Simulation summary

| Crystal | Symmetry | System | Theory | Remark | Result | experiment |
|---|---|---|---|---|---|---|
| NaLi2Ag3C6 | #155 | - | DFT (PBEsol) | - | B0 36 GPa | - |
| Mn3AsTe4 | #121 | - | PET-OMat-S (machine-learned potential) | not the ground state | B0 34 GPa | - |
| AuSbS2 | #62 | - | SevenNet-0+D3(BJ) (machine-learned potential) | without LO-TO splitting | highest phonon wavenumber at q = 0 (without LO–TO splitting) 320 cm^-1 | - |
| Ca6SeS5 | P-62m | - | HSE06 hybrid DFT | - | calculated Eg 3.57 eV | - |
| Sc2ZrGaN | #123 | - | MACE-MPA-0 (machine-learned potential) | - | average volume per atom 17.0 A^3/atom | - |
| Cu2SnTe3 | #44 | +1% biaxial strain parallel to (010) | AM05 | - | density of states N(E) averaged over approximately EF ± 0.2 eV 0.145 states/eV per atom | - |
| Ag2ZnPbO4 | #82 | - | DFT (PBEsol) | - | E_form -0.59 eV/atom | - |
| Co8B3C | #89 | - | DFT (PBEsol) | without LO-TO splitting | highest phonon wavenumber at q = 0 (without LO–TO splitting) 553 cm^-1 | - |
| HfWSe2Te2 | P3m1 | on the lattice of VWSe2Te2 | rVV10 | - | density of states N(E) averaged over approximately EF ± 0.2 eV 0.438 states/eV per atom | - |
| ScNi4Ag | #216 | - | PBEsol+U | - | average volume per atom 12.7 A^3/atom | - |
| ZnSiO3 | #161 | - | LDA (VWN) | - | calculated smallest direct gap 3.791 eV | - |
| AgCuZnGeS4 | #82 | - | DFT-LDA | without LO-TO splitting | highest phonon wavenumber at q = 0 (without LO–TO splitting) 369 cm^-1 | - |
| TiRh2Ge2 | #69 | - | DFT (PBEsol) | - | average volume per atom 15.7 A^3/atom | - |
| ordered RbGaSe0.5Te1.5 | #5 | - | PBE0+SOC | - | calculated Eg 2.76 eV | - |
| In2Ga4NP4As | P1 | - | GAM | - | E_form -0.15 eV/atom | - |
| InSnSb | P63mc | -1.2% uniaxial strain along [0001] | r2SCAN meta-GGA | - | ΔE vs. the undeformed cell 0.475 meV atom⁻¹; uniaxial stress (tension positive) -0.529 GPa | - |
| Sc4PS3 | #221 | - | PET-OMAD-S (machine-learned potential) | - | Hill shear modulus 61.81 GPa; polycrystalline Young's modulus (Hill) 155.2 GPa; largest normal-mode wavenumber at the simulation cell's Brillouin-zone center 361.8 cm^-1; E_mix (ref. ScS and ScP, both Fm-3m) -36.72 meV atom⁻¹; Hill-averaged Poisson ratio 0.256; polycrystalline longitudinal sound velocity 7.151 km s⁻¹ | - |
| Zr3PdPt2Zn3In3 | Imm2 | - | HSEsol | - | average volume per atom 17.4 A^3/atom | - |
| ZnSiSb2 | I-42d | +1% biaxial strain in the (100) plane | HSE06 hybrid DFT | - | calculated smallest direct gap 1.210 eV; ΔE vs. the undeformed cell 1.588 meV atom⁻¹; direction-averaged in-plane stress σip (positive for tension) 0.910 GPa | - |
| HfGeSi2O8 | #71 | - | DFT-LDA | - | average volume per atom 9.3 A^3/atom | - |
| Sr2Fe2OSe2F2 | #139 | P = 12 GPa | MACE-MPA-0 (machine-learned potential) | without LO-TO splitting | highest phonon wavenumber at q = 0 (without LO–TO splitting) 503 cm^-1 | - |
| Al4NP2As | #115 | - | HSE06 hybrid DFT | - | E_form -0.68 eV/atom | - |
| Mg2C3 | #12 | - | MS1 | - | E_form 0.18 eV/atom | Mg2C3 (Pnnm): formation enthalpy = 79.5 kJ/mol (298 K) |
| HfRuCoAl | #216 | - | HSE06 hybrid DFT | - | B0 206 GPa | - |